C (Fd-3m), B on C's site next to a vacancy of C, charge 0, spin 1/2, about Cs symmetry, nucleus: C with 3 C at 1.49 to 1.51 Å, with the most spin, mean of 2 alike by HSE06 (remark: may be spin-contaminated) => smallest-magnitude principal component of the carbon-13 HFC tensor 132 MHz, principal ¹³C hyperfine coupling constant of intermediate magnitude 132 MHz, largest-magnitude principal value of the ¹³C hyperfine tensor 294 MHz, core-polarization correction to the ¹³C Fermi-contact hyperfine coupling -61.7 MHz
parallel-stacked bilayer WS2 in AbA AbA registry, at +1% biaxial strain, sites lettered from the bottom, anions in capitals by LDA (remark: not checked against measurements) => E − E(AbA BcB) 66.30 meV per unit cell, vertical separation between the closest atomic planes of neighboring layers 3.674 Å